Computed values

- Cl₃Cs₂Na [P6₃/mmc]: r²SCAN+rVV10 heat of formation -2.10 eV per atom
- barium hydroxide (Ba(OH)₂) [I4mm]: r²SCAN+rVV10 heat of formation -1.89 eV per atom [experiment: Ba(OH)2 (phase not stated): formation enthalpy = -946 kJ/mol (298 K)]
- (S4)(AsF6)2 [C2/m]: r²SCAN heat of formation -1.76 eV per atom
- Ta2Ni2SiP [P21/m]: GGA-PBE heat of formation -0.74 eV per atom
- Cs2NiSe6 [C2/m]: r²SCAN+rVV10 heat of formation -0.57 eV per atom
- SOF2 [P21]: r²SCAN+rVV10 heat of formation -1.65 eV per atom
- Al₄As₂O₁₁ [P-1]: GGA-PBE heat of formation -2.20 eV per atom
- CsNaSe₃Zr [Cmcm]: r²SCAN heat of formation -1.42 eV per atom
- CoFe₂Y [R-3m]: r²SCAN heat of formation -0.07 eV per atom
- LiSbSe₃Sn [P3m1]: r²SCAN+rVV10 heat of formation -0.61 eV per atom
- LaZnGa [Pnma]: DFT-LDA heat of formation -0.56 eV per atom
- Cu₄Li₄O₅ [I4mm]: r²SCAN heat of formation -1.22 eV per atom
- Sc2OCl [P-3m1]: r²SCAN+rVV10 heat of formation -2.43 eV per atom
- potassium nitrate (KNO₃) [R3m]: r²SCAN+rVV10 heat of formation -1.11 eV per atom [experiment: KNO3 (α, orthorhombic, G0_2, Pnma): formation enthalpy = -494.63 kJ/mol (298 K)]
- Bi₅Se₁₂Y₃ [Pm]: r²SCAN+rVV10 heat of formation -1.07 eV per atom
- Ag₃LiSSe [P-6m2]: r²SCAN heat of formation -0.39 eV per atom